Computed values

| crystal | space group | functional | remark | result | expt. |
|---|---|---|---|---|---|
| Rb2NiBr5 | I4mm | DFT (PBEsol) | - | Hill shear modulus 5.57 GPa; Young's modulus (Voigt–Reuss–Hill average) 14.67 GPa; stiffness matrix element C11 20.03 GPa; stiffness matrix element C12 9.75 GPa; stiffness matrix element C13 10.94 GPa; stiffness matrix element C33 16.69 GPa | - |
| Ag3AsO4 (silver arsenate) | R3c | DFT (PBEsol) | - | Hill shear modulus 11.78 GPa; Young's modulus (Voigt–Reuss–Hill average) 33.51 GPa; stiffness matrix element C11 81.66 GPa; stiffness matrix element C12 59.31 GPa; stiffness matrix element C13 69.02 GPa; stiffness matrix element C33 91.49 GPa | - |
| Nb2Ru3In | P4/mmm | PET-OMAD-S (machine-learned potential) | - | Hill shear modulus 68.58 GPa; Young's modulus (Voigt–Reuss–Hill average) 185.0 GPa; stiffness matrix element C11 275.1 GPa; stiffness matrix element C12 205.8 GPa; stiffness matrix element C13 154.3 GPa; stiffness matrix element C33 266.4 GPa | - |
| Mn2Ga2AlIn | Amm2 | MACE-MPA-0 (machine-learned potential) | - | Hill shear modulus 50.46 GPa; Young's modulus (Voigt–Reuss–Hill average) 123.7 GPa; mixing energy relative to MnGaAl and MnGaIn in the Amm2 structure 13.28 meV per atom; Hill-averaged Poisson ratio 0.225; vL (polycrystal) 4.824 km/s; aggregate shear-wave velocity VS 2.872 km/s | - |
| Co4Fe4PdPt3Ni4 | C2/m | PET-OMat-S (machine-learned potential) | - | Hill shear modulus 90.82 GPa; Young's modulus (Voigt–Reuss–Hill average) 230.4 GPa; highest Γ-point phonon frequency of the simulation cell 270.5 cm-1; mixing energy relative to CoFePdNi and CoFePtNi in the P2/m structure -0.317 meV per atom; Hill-averaged Poisson ratio 0.269; vL (polycrystal) 4.993 km/s | - |
| YHf2N3 | P-3m1 | PET-OMAD-S (machine-learned potential) | - | Hill shear modulus 157.8 GPa; Young's modulus (Voigt–Reuss–Hill average) 386.4 GPa; stiffness matrix element C11 436.7 GPa; stiffness matrix element C12 123.0 GPa; stiffness matrix element C13 148.4 GPa; stiffness matrix element C33 388.9 GPa | - |
| B2 cobalt aluminide | - | PET-OMat-S (machine-learned potential) | - | Hill shear modulus 101.8 GPa; Young's modulus (Voigt–Reuss–Hill average) 256.0 GPa; stiffness matrix element C11 260.2 GPa; stiffness matrix element C12 133.9 GPa; stiffness matrix element C44 140.2 GPa; Hill-averaged Poisson ratio 0.258 | Young's modulus 300 GPa |
| Sc2ZrNiCu2AlGa2 | Amm2 | DFT (PBEsol) | doubtful | Hill shear modulus 45.02 GPa; Young's modulus (Voigt–Reuss–Hill average) 120.1 GPa; Hill-averaged Poisson ratio 0.334; vL (polycrystal) 5.379 km/s; aggregate shear-wave velocity VS 2.683 km/s; Debye temperature (elastic) 357.7 K | - |
| HfZrTi3N5 | I4mm | PET-OMAD-S (machine-learned potential) | - | Hill shear modulus 151.1 GPa; Young's modulus (Voigt–Reuss–Hill average) 379.8 GPa; stiffness matrix element C11 459.0 GPa; stiffness matrix element C12 220.3 GPa; stiffness matrix element C13 112.0 GPa; stiffness matrix element C33 538.1 GPa | - |
| zinc-blende magnesium sulfide | - | r2SCAN meta-GGA | - | Hill shear modulus 21.51 GPa; Young's modulus (Voigt–Reuss–Hill average) 57.74 GPa; stiffness matrix element C11 76.40 GPa; stiffness matrix element C12 53.27 GPa; stiffness matrix element C44 32.54 GPa; Hill-averaged Poisson ratio 0.342 | - |
| CsCaHClF | Pmmm | HISS | - | Hill shear modulus 18.99 GPa; Young's modulus (Voigt–Reuss–Hill average) 47.41 GPa; Hill-averaged Poisson ratio 0.248; vL (polycrystal) 4.239 km/s; aggregate shear-wave velocity VS 2.453 km/s; Debye temperature (elastic) 280.9 K | - |
| BaGaAlSeS3 | Aem2 | DFT (PBEsol) | - | Hill shear modulus 18.20 GPa; Young's modulus (Voigt–Reuss–Hill average) 46.23 GPa; highest Γ-point phonon frequency of the simulation cell 461.5 cm-1; mixing energy relative to BaGaAlS4 and BaGaAlSe4 in the P4/nbm structure 4.725 meV per atom; Hill-averaged Poisson ratio 0.270; vL (polycrystal) 3.910 km/s | - |